Task: estimate the PBEsol result for Ti2CrIr2CuGa2 (space group P-4m2).
Answer: volume 14 Å³/atom

Task: estimate the PBEsol result for orthorhombic Y₂TaN₃O (space group Immm, #71).
Answer: volume 13 Å³/atom